| Crystal | Symmetry | Case | Theory | Remark | Result |
|---|---|---|---|---|---|
| KNa3I4 | Pm-3m | Se substituting for I (next to 6 Na), 1 in 16 | LDA | - | total magnetic moment per cell 0.997 μ_B; largest atomic spin magnetic moment 0.383 μ_B |
| niobium monocarbide (NbC) | I4/mmm, #139 | molybdenum substitutional on niobium (Mo_Nb), under -0.8% of biaxial strain in the (001) plane, 1 in 16 | PBEsol | - | density of states within about 0.4 eV of the Fermi energy 0.363 states/eV per atom |
| SnBi | - | slab cut parallel to the (100) plane, about 9 Å thick | PBE | - | WF 4.20 eV |
| H2CrO2 | Cmc2_1, #36 | - | r²SCAN | not the ground state | net spin moment 0.80 μB/atom |
| CuPt-ordered Ga0.5Al0.5As | - | - | HSE06 | - | calculated band gap E_g 1.70 eV |
| WC-type molybdenum mononitride | - | (11-20) slab, 5.7 Å film | PBEsol | - | average nearest-neighbor distance 2.072 Å; vertical distance between the film's topmost and bottommost nuclei 4.115 Å; separation of the closest pair of atoms 2.042 Å |
| NaLi2Ga3S3Se3 | P31m | - | MACE-MPA-0 (machine-learned potential) | - | compression modulus 46 GPa |
| ordered TiSn0.5Ge0.5O4 | Immm, #71 | - | rigid-ion Morse (force field) | - | compression modulus 232 GPa |
| cobalt (Co) | Fm-3m, #225 | (001) slab, 8.7 Å film | PBE | - | density of states within about 0.2 eV of the Fermi energy 1.147 states/eV per atom; spin polarization near E_F -75.00 %; largest atomic spin magnetic moment 1.823 μ_B |
| NiFe | P-6m2, #187 | (11-20) slab, 7.4 Å film | PBE | doubtful: it includes the strain energy of another functional's geometry | surface formation energy 2.55 J/m^2 |
| YScAl2N4 | Cmmm, #65 | - | PBEsol | - | calculated band gap E_g 0.74 eV |
| Sn2SiGe3 | P3m1, #156 | neutral native tin interstitial (Sn_i), 24-atom cell | PBE+D3(BJ) | - | density of states within about 0.4 eV of the Fermi energy 0.184 states/eV per atom |